Calculated properties

Within DFT-PBEsol, a (11-20)-oriented surface of trigonal GaIn$_2$P$_2$Sb [P3m1] (film thickness 4.3 Å) is found to have a computed smallest direct gap of 1.756 eV.